optB88-vdW run on ordered W0.25Mo0.75S2 in Imm2 (remark: doubtful) finished: average electron effective mass = 0.68 m₀
RPBE run on SnTiBa2O6 in P4/mmm, (001) biaxial strain, ε = +3% finished: average electron effective mass = 0.29 m₀
PBE+D3(BJ) run on ScBN2 in R3 finished: average electron effective mass = 0.42 m₀
PBEsol run on ordered AlP0.25As0.75 in Cm, -2.25% (001) biaxial strain, out-of-plane dimension fixed finished: average electron effective mass = 0.33 m₀
PBE run on MoW2O9 in Cmmm (remark: doubtful: the gap is so narrow that the bands may be inverted) finished: average electron effective mass = 0.23 m₀
PBEsol run on Zn2Cd2S3Se in R3m finished: average electron effective mass = 0.10 m₀
PBEsol run on BaSnO3 in Imma, on the lattice of SrSnO3 finished: average electron effective mass = 0.20 m₀ [expt.: BaSnO3 (cubic perovskite, Pm-3m): electron mass 0.19 m_e (film, 1.6e+19 carriers per cm³, n-type, at or below this carrier density)]
r²SCAN run on ordered Sn0.1Si0.4Ge0.5 in I-4, uniaxial [001] strain of -1.6% finished: average electron effective mass = 0.26 m₀
r²SCAN+rVV10 run on VMnP2S6 in C2 finished: average electron effective mass = 1.00 m₀
r²SCAN+rVV10 run on PbZrBa2O6 in Fm-3m, (111) biaxial strain, ε = -0.75% finished: average electron effective mass = 0.37 m₀
r²SCAN run on Na2CO3 in P63/mmc, +3% biaxial strain in the (0001) plane finished: average electron effective mass = 0.60 m₀
PBEsol run on ordered ZnS0.5Se0.5 in Cm, +1% (100) biaxial strain, out-of-plane dimension fixed finished: average electron effective mass = 0.12 m₀
PBEsol run on AlScPAs in Cc finished: average electron effective mass = 2.07 m₀
PBEsol run on Al2GaInSb4 in Pm, ε = -1.5% along [001], all other strain components zero (remark: doubtful: the gap is so narrow that the bands may be inverted) finished: average electron effective mass = 0.05 m₀
WC run on WZnBa2O6 in Fm-3m, uniaxial [110] strain of +1.2% (remark: doubtful) finished: average electron effective mass = 1.40 m₀
PBEsol run on GaAlIn2Se2Te2, free-standing 2D crystal finished: average electron effective mass = 0.18 m₀
PBEsol run on GaAl2InO6 in R3, +1.5% shear strain between [1-100] and [0001] (remark: doubtful: the differences between the cells may be largely numerical noise or rounding) finished: average electron effective mass = 0.29 m₀
PBE run on GeSi5 in Imm2 (remark: doubtful) finished: average electron effective mass = 0.27 m₀
PBEsol run on ordered Ge0.3Si0.7 in R3m (remark: doubtful: the gap is so narrow that the bands may be inverted) finished: average electron effective mass = 0.28 m₀
r²SCAN+rVV10 run on ordered In0.5Al0.5P in R3m, uniaxial [11-20] strain of +1.2% finished: average electron effective mass = 0.37 m₀
PBEsol run on WZrCu2O6 in R-3 finished: average electron effective mass = 0.53 m₀
r²SCAN+D3(BJ) run on In8TeSSe6 in Cm, (100) biaxial strain, ε = +0.8% finished: average electron effective mass = 0.12 m₀
LDA run on ordered GeSe0.5Te0.5, free-standing 2D crystal, uniaxially strained in-plane by +1%, normal to a shortest lattice vector finished: average electron effective mass = 0.60 m₀
PBE run on BiInS2Te in Imm2 finished: average electron effective mass = 0.91 m₀
r²SCAN run on ordered Ga0.5Al0.5As in P3m1, +3.6% (0001) biaxial strain, out-of-plane dimension fixed finished: average electron effective mass = 0.12 m₀
AM05 run on ordered Cd0.25Mg0.75O in P3m1 finished: average electron effective mass = 0.30 m₀
r²SCAN run on PbCl2-type CaF2, ε = -3% along [010], all other strain components zero finished: average electron effective mass = 1.19 m₀
PBE run on GeSi2N4 in Pm, (001) biaxial strain, ε = +3% finished: average electron effective mass = 0.38 m₀
PBEsol run on NbScO4 in Cmmm finished: average electron effective mass = 0.82 m₀
PBEsol run on ordered In0.5Al1.5O3 in Cm finished: average electron effective mass = 0.33 m₀
r²SCAN run on BiScO4 in I-4 (remark: doubtful) finished: average electron effective mass = 2.78 m₀
mBJ run on InAgRb2Cl6 double perovskite, (001) biaxial strain, ε = -1.5% finished: average electron effective mass = 0.40 m₀